compound  case  functional  remark  mean bond distance of the stretching bonds [Å]
dimerized Si(100) slab (2×1 reconstruction, one terminal H per dimer atom)  band of the symmetric C-H stretch of CH2 bonded to two C (mixed with the symmetric C-H stretch of CH2 bonded to C and Si; one mode per cell) at the reacting site after the step Si-H* + Si(nPr)(OMe)3 → Si-Si(nPr)(OMe)2* + MeOH, 1.2 nm² supercell  rev-vdW-DF2  the product may have lower forms  1.107
hydroxylated α-cristobalite SiO$_{2}$(101) (single silanols, 4.9 OH/nm²)  band of the antisymmetric C-H stretch of CH3 bonded to C (12 modes per cell) at the reacting site after the step O-H* + Mo(NtBu)2(NMe2)2 → O-Mo(NtBu)2(NMe2)* + HNMe2, 1.6 nm² supercell  DFT (PBEsol)  the product may have lower forms  1.103